DFT results

monoclinic In3Al2P5(010) surface [C2/m] (3.7 Å film) was studied in r2SCAN+SOC (remark: doubtful: it includes the strain energy of another functional's geometry), where its surface energy equals 0.52 J/m². Within DFT (LDA), the (110) surface of Pb2CdSeTe2 [C2/m] (12.5 Å film) is found to have an ionization energy of 5.02 eV. Within r2SCAN+rVV10, the point defect Ir_Cr⁰ in tetragonal Ti2CrIr [P4/mmm] (32-atom cell) (remark: doubtful: the cells may be in different spin or electronic states, so their differences needn't come from the stated change) is found to have a density of states within about 0.4 eV of the Fermi level of 0.513 states/eV per atom and a net spin moment of the cell of 4.57 μB. Within DFT-PBEsol, tetragonal Y2ZrP3 [I4/mmm] is found to have a bulk modulus of 108 GPa.